When an O atom (bonded to 1 In and 2 Ga; 2.90 Å from the defect) at an O vacancy holding one H (charge -1; as H on metal; the missing O was bonded to 3 In and 1 Ga; nearest metals Ga at 1.9 Å, In at 2.6 Å, In at 2.7 Å, In at 3.1 Å and Ga at 3.2 Å) in a-InGaZnO$_{4}$ at a low density of 5.53 g/cm³ is calculated with HSE06 on r2SCAN geometries (remark: such values missed their lab check; a learned potential made the glass; metals trap two of the electrons, and in HSE06 such forms are almost never as stable as charge +1; includes a lasting rearrangement of the glass), the ¹⁷O quadrupole coupling constant (C_Q) is 4.29 MHz.